Calculated properties

## (100) silicon with a 2×1 dimer reconstruction and every dimer atom singly H-terminated, etch step (*O)(*Si)(*SiH)SiF + HF(g) → (*Si)(*SiH)SiF2···*OH (HF adding across the Si-O back bond; O inserted in one of its back bonds), 1.18 nm² cell
r2SCAN+rVV10 results
remark: this method missed its lab check on barriers
E(TS) − E(adsorbed reactants): 1.11 eV
energy of the transition state with respect to the infinitely separated reactants: 0.70 eV
E$_a$ (reverse): 0.35 eV

## hydroxylated monoclinic HfO$_2$(-111) with 2.3 terminal and 2.3 bridging OH/nm², reaction O-H* + Hf(MeCp)2Me(OMe) → O-Hf(MeCp)2(OMe)* + CH4 (first ligand exchange), 1.31 nm² cell
RPBE//r2SCAN+rVV10 results
remark: r2SCAN+rVV10 missed its lab check on barriers; a higher saddle may lie on the way; other bonds change too
surface reaction barrier from the adsorbed reactant, E$_{act}$: 0.50 eV
E$_{TS}$ − E(separated reactants): 1.95 eV
activation energy of the reverse reaction starting from the adsorbed products: 2.21 eV
energetic span of the reaction path, desorption included (largest rise from any state to a later one): 1.95 eV

## amorphous SiO$_2$ slab with an areal density of 4.1 OH per nm², etch step (*O)2SiF2 + HF(g) + HF(g) → (*O)SiF3 + *OH + HF(g) (HF breaking the Si-O back bond, with a second HF as the proton's relay; once the site has reacted with 1 HF), at a site where one Si atom starts bonded to F at 1.57, F at 1.57, O at 1.61, O at 1.61 Å, 1.45 nm² cell
r2SCAN+rVV10 results
remark: this method missed its lab check on barriers; one patch of a glass that a learned potential made; one site of one small amorphous model; the surface is metastable, as it has a lower form
forward activation barrier starting from the adsorbed reactant: 1.27 eV
E$_{TS}$ − E$_{separated}$ reactants: -0.01 eV
E$_a$,rev (from the adsorbed products): 0.94 eV

## clean (0001)-oriented β-Si$_3$N$_4$ surface, etch step *NH + HBr(g) → Br (on 1 Si) + *NH-H (HBr splitting its H-Br bond; once the site has reacted with 1 HBr), 1.50 nm² cell
rev-vdW-DF2//r2SCAN+rVV10 results
remark: not checked against measurements; the surface is metastable, as it has a lower form
E(TS) − E(adsorbed reactants): 0.10 eV
energy of the transition state with respect to the infinitely separated reactants: -0.72 eV
E$_a$ (reverse): 1.14 eV

## otherwise H-covered Si(001)-2×1, reaction I* + H* → HI(g) (recombinative desorption) at the two atoms of one dimer (Ge-I and Ge-H), 2.36 nm² cell
r2SCAN+rVV10 results
remark: this method missed its lab check on barriers; a lower path may exist; a spin crossing wasn't calculated
barrier height: 2.49 eV
reverse barrier from an intermediate: 0.28 eV
energetic span of the reaction path, desorption included (largest rise from any state to a later one): 2.53 eV